Calculated properties

a-SiO₂ with an OH site density of 4.1 sites/nm², reaction Ru(tmm)(CO)3 → Ru(tmm)(CO)2* + CO (Ru(tmm)(CO)3 = tricarbonyl(trimethylenemethane)ruthenium) at a full inhibitor layer of HCOOH (bound by HCOOH + OH* → CHO2* + H2O; 4.1 per nm²), A = 1.45 nm² per cell | r²SCAN+rVV10 (remark: an unconfirmed saddle; one patch of a glass that a learned potential made; the slab has a lower form) | dTS(Ru–O), reacting atoms: 2.82 Å | dTS(Ru–C), reacting atoms: 2.94 Å
a-HfO₂ with an OH site density of 6.7 sites/nm², reaction [C5H13O2Si]* + Ru(tmm)(CO)3 → [C5H13O2Si]Ru(tmm)(CO)2* + CO (Ru(tmm)(CO)3 = tricarbonyl(trimethylenemethane)ruthenium) at a full inhibitor layer of trimethoxy(propyl)silane (bound by Si(nPr)(OMe)3 + H* → SiC5H13O2* + CH4O; 2.5 per nm²), less one molecule per cell,, A = 1.19 nm² per cell | r²SCAN+rVV10 (remark: an unconfirmed saddle; one patch of a glass that a learned potential made) | dTS(Ru–O), reacting atoms: 2.68 Å | dTS(Ru–C), reacting atoms: 2.66 Å